DFT results

| Formula | Symmetry | System | Functional | Remark | Energy relative to the P3m1 order with 20% unlike pairs [meV/atom] |
|---|---|---|---|---|---|
| Ga4NP2As | P3m1 | ordering with P3m1 symmetry, 30% of pairs unlike | PBEsol | - | -0.363 |
| ZnCdMg2S4 | P3m1 | ordering with P3m1 symmetry, 30% of pairs unlike | r²SCAN | - | 1.234 |
| MoTaSi2C4 | P3m1 | ordering with P3m1 symmetry, 10% of pairs unlike | N12-SX | doubtful: it includes the strain energy of another functional's geometry | 9.852 |
| Hg4MgS5 | P6_3mc | - | optB88-vdW | doubtful: it includes the strain energy of another functional's geometry | 0.281 |
| ZrHf2SiC4 | P3m1 | ordering with P3m1 symmetry, 30% of pairs unlike | rSCAN | doubtful: it includes the strain energy of another functional's geometry | 0.827 |
| HgCd2MgTe4 | P3m1 | ordering with P3m1 symmetry, 40% of pairs unlike | PBEsol | - | -0.930 |
| MoW2SiC4 | P3m1 | ordering with P3m1 symmetry, 30% of pairs unlike | optB88-vdW | doubtful: it includes the strain energy of another functional's geometry | 2.373 |
| In2Ga3Al3As8 | P3m1 | P3m1 order with 0% unlike pairs | GFN1-xTB (tight binding) | - | 9.571 |